Crystal  Symmetry  Theory  Energy width ΔE of the hyperbolic window [eV]  ⟨ε_2^inter⟩ (800–2500 nm)
monoclinic Sc-Mg-Ag compound Sc2Mg3Ag2  No. 12  r²SCAN  0.00  34
monoclinic Ag-Al compound Ag4Al5  No. 8  r²SCAN  0.00  64
tetragonal La-Zn-In-Ga compound La2Zn4In3Ga  No. 115  r²SCAN  0.00  30
Sn3Te  P4/mmm  r2SCAN+rVV10  0.00  47
tetragonal Pt-Cu-Au compound PtCuAu2  No. 123  r²SCAN  0.00  21
orthorhombic Y-Ga-Al compound Y2Ga4Al3  No. 64  r²SCAN  0.00  56
orthorhombic Mg-Ga-Sn compound Mg14GaSn  No. 38  r²SCAN  0.00  92
ε-Cu3Sb  -  r²SCAN  0.00  44
Zr4Ni2S  C2/m  r²SCAN  0.00  38
orthorhombic Ir-Pd-Zn compound Ir2PdZn8  No. 71  r²SCAN  0.00  36
orthorhombic BaLa2CuS4 (barium lanthanum copper sulfide)  No. 63  r2SCAN+rVV10  0.55  5.2
Cu6Zn6Sn  Immm  r²SCAN  0.00  86
orthorhombic Sr-Zn-Al compound SrZnAl  No. 62  r²SCAN  0.00  26
hexagonal Ti6Sn2Si (titanium tin silicide)  No. 189  r²SCAN  0.00  40
orthorhombic Dy-Ni-Ga compound DyNiGa  No. 62  r²SCAN  0.00  42
tetragonal LaAsSe  No. 139  r2SCAN+rVV10  1.72  6.5
monoclinic Y-Pd-Al compound Y3Pd3Al8  No. 12  r²SCAN  0.00  41
monoclinic Cu2YAs2O4Se2  No. 12  r²SCAN  0.71  2.0
Li4RuPdGa2  P-4m2  r²SCAN  0.00  43
MgRhZn  Imma  r²SCAN  0.00  28
tetragonal Y-Mg-Zn compound Y6MgZn  No. 139  r²SCAN  0.00  30
Mg2Cu3Zn  R-3m  r²SCAN  0.00  29
tetragonal Mg-Ir-Ag compound Mg5IrAg4  No. 123  r²SCAN  0.00  30
Mg5Rh2Ag  Pbam  r²SCAN  0.00  33